zb-ZnS(110) with one H₂S per outermost Zn, 1/3 dissociated into SH + H, surface Zn atom (bonded to 3 S, and to Cl of the adsorbate; 2.1 Å below the adsorbate-free surface's top heavy atom) beside reacted HfCl4 (turned into Cl4H2HfS (with H2S from the slab, on S and Zn)), coverage 0.82 per nm²
functional: PBEsol ΔSCF on r2SCAN+rVV10 geometries
remark: its lab check passed, but had no case like this; the surface is metastable, as it has a lower form; its calibration, in a metal, may not carry over; other products may be lower
Zn 2p3/2 BE (vs. E_vac of the adsorbate-free surface, one-point calibration to experiment): 1026.50 eV

hydroxylated w-ZnO(0001) with a bridging OH coverage of 5.6 nm⁻², surface Zn atom (bonded to 3 O, and to O of the adsorbate; 1.4 Å below the adsorbate-free surface's top heavy atom) beside the adsorbed product of the step O-GaMe2* + H2O → O-GaMe(OH)* + CH4 (earlier: GaMe3 binds at O-H and loses Me as CH4), coverage 0.92 per nm²
functional: HSE06 ΔSCF on r2SCAN+rVV10 geometries
remark: its lab check passed, but had no case like this; the slab has an unscreened polarization field; the slab's own field lowers the top's lines by roughly 0.2 eV against the substrate's; its calibration, in a metal, may not carry over; the product may have lower forms
Zn 2p3/2 BE (vs. E_vac of the adsorbate-free surface, one-point calibration to experiment): 1024.05 eV